(Mg, Ta)-codoped w-AlN with Mg on 25% and Ta on 12.5% of cation sites, (0001) film at -3% biaxial strain, one quasi-random Al30Mg12Ta6N48 cell by r2SCAN+rVV10 → mean BEC of Al perpendicular to c 2.62 e, average Born effective charge of Al along the c axis 2.68 e, mean BEC of Ta perpendicular to c 3.84 e, average Born effective charge of Ta along the c axis 4.39 e, mean BEC of Mg perpendicular to c 1.83 e, average Born effective charge of Mg along the c axis 2.02 e